DFT results

InAlP2 (P-4m2) with C on 12.5% of the Al sites (1.4×10²¹ cm⁻³), ordered alloy, periodic array of neutral dopants, at the undoped r2SCAN lattice, site symmetry m, no spin-orbit coupling by r2SCAN meta-GGA (remark: not checked against measurements; another form is close in energy, and other methods may prefer it; the conduction band edge is ill-defined) => shift on doping of the fourth-lowest level into which the conduction band edge splits (minority spin) 0.221 eV, spectral weight of the fourth-lowest level into which the conduction band edge splits (minority spin) 8 %, shift on doping of the fifth-lowest level into which the conduction band edge splits (minority spin) 0.419 eV, spectral weight of the fifth-lowest level into which the conduction band edge splits (minority spin) 14 %